{"formula": "NiSiF6", "sg": "R-3", "xc": "r²SCAN+U+rVV10", "shear modulus [GPa]": 49, "Young's modulus [GPa]": 113}